When LaZnAl3 (space group I4mm) is calculated with phonons alone in PBEsol, at 300 K, the 300 K mean free path of conduction electrons is 11.2 nm.
When LuScS2 (space group I41/amd, #141) is calculated with linear response in PBEsol, the electron-phonon coupling constant is 0.84.
When GaSi2P (space group R3m, #160) is calculated with DFT-r2SCAN, the formation energy from the elements is 0.02 eV/atom.
We ran r²SCAN+rVV10 on BaSn2I6 (space group P-31m, #162) and found that its cell volume per atom is 45.7 Å³/atom.
When SrYNi2P2 (space group P63/mmc, #194) is calculated with DFT-r2SCAN, the ρ_calc is 5.37 g cm⁻³, the ΔE vs. competing phases is 18 meV/atom, the crystal binding energy relative to isolated atoms is 4.82 eV/atom and the D(EF) is 0.35 per eV per atom.
When NaAl(SO4)2 (space group R-3, #148) is calculated with DFT-r2SCAN, the calculated band gap is 6.61 eV.
When Ge2P2S6 (space group P21/c) is calculated with r²SCAN+D4, the static εr is 11.8.
We ran DFT-r2SCAN on InGaS2 (space group R3m) and found that its calculated Kane parameter Ep for the transition across the lowest direct bandgap is 2.36 eV and its calculated absorption onset relative to the band gap is 0.48 eV.
When SbF3 (space group Ama2, #40) is calculated with r²SCAN, at 0 K, by one route, the spontaneous electric polarisation (Ps) is 35.4 μC/cm².
When Ti3O5 (space group C2/m, #12) is calculated with r²SCAN+rVV10, the ρ_calc is 4.15 g cm⁻³, the crystal binding energy relative to isolated atoms is 6.84 eV/atom and the D(EF) is 0.431 per eV per atom. Measurements on Ti3O5 (monoclinic, C2/m) find a density of 4.24 g/cm³ (X-ray density) and a cohesive energy of 6.5978 eV per atom (0 K).
We ran optB86b-vdW on K2InBrCl2 (space group Immm, #71) and found that its cell volume per atom is 32.5 Å³/atom.
We ran phonons alone in r²SCAN, at 300 K on MgZrGa2 (space group P4/mmm, #123) and found that its mean free path of conduction electrons at 300 K with the r2SCAN meta-GGA is 17.0 nm.
We ran r²SCAN+U on Li5Cu3Co2O10 (space group R-3m, #166) (remark: the magnetic order is undecided) and found that its largest site-resolved magnetic moment is 1.02 μB, its magnetization is 0.14 T and its energy of the lowest non-ferromagnetic order relative to the ferromagnetic state is -8 meV per magnetic atom.
When Sn2AsSe (space group R-3m, #166) is calculated with linear response in PBEsol, the electron-phonon coupling constant is 1.18.
We ran DFT-r2SCAN on Na3TmHg2Pb2 (space group P4/mmm, #123) and found that its formation energy from the elements is -0.34 eV/atom.
When Ba2OS (space group R-3m, #166) is calculated with r²SCAN+rVV10, the cell volume per atom is 26.2 Å³/atom.